{"compound": "CsBaPtAu2", "space_group": "Cmcm", "system": "(010) surface", "method": "r2SCAN", "specific surface energy [J/m^2]": 0.1}
{"compound": "KTh2(PO4)3", "space_group": "R-3c", "system": "(01-12) surface", "method": "r2SCAN", "specific surface energy [J/m^2]": 0.6}
{"compound": "AgCaPO4(021) surface", "space_group": "Cmcm, orthorhombic", "method": "r2SCAN", "specific surface energy [J/m^2]": 0.8}
{"compound": "Fe2Ga", "space_group": "Pnma", "system": "(012) surface", "method": "r2SCAN", "specific surface energy [J/m^2]": 1.9}
{"compound": "AlNiLu2(110) surface", "space_group": "Fm-3m, cubic", "method": "r2SCAN", "specific surface energy [J/m^2]": 1.2}
{"compound": "N-niobium(V) oxide(20-1) surface", "method": "r2SCAN", "specific surface energy [J/m^2]": 0.7}
{"compound": "Hf2CaN3(010) surface", "space_group": "Fddd, orthorhombic", "method": "r2SCAN", "specific surface energy [J/m^2]": 1.3}
{"compound": "W4Ti14B4C17(0001) surface", "space_group": "R-3m, rhombohedral", "method": "PBEsol", "specific surface energy [J/m^2]": 1.1}
{"compound": "LuTi8O6", "space_group": "P2/m", "system": "(001) surface", "method": "r2SCAN", "specific surface energy [J/m^2]": 1.5}
{"compound": "Nb3AsS3(10-10) surface", "space_group": "P63/m, hexagonal", "method": "r2SCAN+rVV10", "specific surface energy [J/m^2]": 1.1}
{"compound": "Al2Mg9P8(111) surface", "space_group": "Cc, monoclinic", "method": "r2SCAN", "remark": "may be polar", "specific surface energy [J/m^2]": 0.8}
{"compound": "Co5Si", "space_group": "P-3m1", "system": "(0001) surface", "method": "r2SCAN", "specific surface energy [J/m^2]": 2.4}
{"compound": "BaLaPdPt", "space_group": "Pmmn", "system": "(001) surface", "method": "r2SCAN+rVV10", "specific surface energy [J/m^2]": 0.4}
{"compound": "NiV3O6", "space_group": "R-3", "system": "(01-18) surface", "method": "r2SCAN", "specific surface energy [J/m^2]": 1.2}
{"compound": "Ca7GeTe8F48(11-20) surface", "space_group": "R3m, rhombohedral", "method": "r2SCAN", "specific surface energy [J/m^2]": 0.3}
{"compound": "titanium monoboride(010) surface", "space_group": "Cmmm, orthorhombic", "method": "r2SCAN", "specific surface energy [J/m^2]": 2.1}